Computed values

Al₂NiPt (Fm3̄m, cubic) was studied in SevenNet-0 (machine-learned potential), where its formation energy equals -0.84 eV atom⁻¹.